Q: What does r²SCAN give for Ta$_{14}$V (P4$_2$/mnm)?
A: The E$_{form}$ is 0.0 eV atom⁻¹.

Task: estimate the r²SCAN+rVV10 result for C$_4$H$_{12}$N$_2$O$_8$P$_2$Zn$_2$ (P$\bar{1}$).
Answer: E$_{form}$ -1.0 eV atom⁻¹